Calculated properties

[DFT-r2SCAN] ruthenium (Fm-3m), under a constant hydrostatic tension of 2 GPa, in shear on (111) along [11-2], other stresses relaxed, stress and strain counted from the hydrostatic state (remark: past the first instability in r2SCAN): enthalpy of deformation (10.5% strain in shear) = 69.2 meV/atom, enthalpy of deformation (14% strain in shear) = 121.9 meV/atom, enthalpy of deformation (17.5% strain in shear) = 185.0 meV/atom, enthalpy of deformation (21% strain in shear) = 254.5 meV/atom, enthalpy of deformation (24.5% strain in shear) = 324.6 meV/atom